DFT results

Rb₂HfO₃ (Cmcm) was studied in r2SCAN0, of the electrons alone, at long wavelengths, where its birefringence equals 0.064 and its refractive index equals 1.673.
Within r²SCAN, BaLaO (P4/nmm) is found to have a density of 4.13 g/cm³, a cohesive energy of 4.96 eV/atom and a states at Fermi level of 0.64 per eV per atom.
PtTiO₃ (P1̄) was studied in r2SCAN+U, where its share of the heat-carrying phonons' scattering that is by four-phonon collisions at 300 K by the Boltzmann equation in r2SCAN+U equals 6.4 %.
Within HSE06+D3, Bi₄O₄Se₃ (Cm) is found to have a volume of 18.8 Å³ per atom.
SmPdH₃ (Cmcm) was studied in HSE06+D3, where its energy of formation equals -0.65 eV per atom.
The (10-1) surface of K2MnCr2S6 (C2/m) was studied in r²SCAN, where its surface energy equals 0.44 J/m².
CdSc₂O₂ (I4/mmm) was studied in r²SCAN, where its product of λ and the phonons' mean square energy in r2SCAN, with any correction for spin-orbit coupling equals 242 meV² and its logarithmic mean energy of the phonons that couple in r2SCAN, with any correction for spin-orbit coupling equals 18.6 meV.
VFeAs₂ (P2₁/m) was studied in r²SCAN, where its density equals 6.99 g/cm³, its energy above competing phases equals 35 meV/atom, its cohesive energy equals 4.12 eV/atom and its states at Fermi level equals 0.49 per eV per atom.
Within PBEsol, La5Bi4Se (Immm) is found to have a net moment of 0.00 μB per atom.
Sr3Ga2O6 (I4/mmm) was studied in ensemble Monte Carlo (on r2SCAN's valleys corrected by HSE06), where its electron mobility along the field by Monte Carlo equals 100 cm²/(V s), its mean energy of electrons at 20 kV/cm equals 0.040 eV, its mean velocity of electrons over their first 50 nm at 20 kV/cm equals 0.18 10⁷ cm/s and its drift velocity of electrons at 20 kV/cm equals 0.19 10⁷ cm/s.
Within r²SCAN, a (100)-oriented Rh2O3(II)-type In₂O₃ surface is found to have a surface energy of 1.28 J/m².
YCu₄P₃ (P4/nmm) was studied in r²SCAN, where its net moment equals 0.00 μB per atom.
Ba8Bi4O3 (C2) was studied in HSE06, where its calculated least direct gap equals 0.45 eV.
Fe₅SiO₈ (R3m) was studied in r2SCAN+U, where its density equals 4.97 g/cm³ and its energy above competing phases equals 35 meV/atom.
YSc₂Zn₉ (R3̄m) was studied in r²SCAN, where its shear modulus equals 54 GPa and its Young's modulus equals 135 GPa.
MgBeS₂ (I4̄2d) was studied in r2SCAN+rVV10, where its density equals 2.24 g/cm³, its energy above competing phases equals 76 meV/atom and its cohesive energy equals 4.36 eV/atom.